Calculated properties

## bare Si(001) slab with the (2×1) reconstruction, band of the wag of PH2 bonded to Si (one mode per cell) at the reacting site after the step PH3(g) → PH2* + H* (at the two atoms of one dimer (bare Si and bare Ge)), cell covering 2.4 square nanometres
rev-vdW-DF2 results
remark: not checked against measurements; the product may have lower forms
I$_{IR}$ per cell (E ⊥ surface): 2.1 km/mol

## SiO$_2$ (amorphous, surface OH: 4.1 nm⁻²), band of the C-H stretch of CH3 bonded to C (one mode per cell) at the reacting site before the step O-H* + O-Hf(NEtMe)3* → (O)2Hf(NEtMe)2* + HNEtMe (earlier: Hf(NEtMe)4 binds at O-H and loses NEtMe as HNEtMe), cell covering 1.5 square nanometres
r²SCAN+rVV10 results
remark: not checked against measurements; one small patch, and a learned potential made the glass
I$_{IR}$ per cell (E ⊥ surface): 0.1 km/mol